First-principles data

Al$_{2}$CaS$_{4}$ (I422, no. 97), +1.6% uniaxial strain along [100], other dimensions held
functional: DFT-PBEsol
static dielectric constant: 13

β-CdO$_{4}$U, +0.8% uniaxial strain along [001]
functional: DFT-PBEsol
static dielectric constant: 15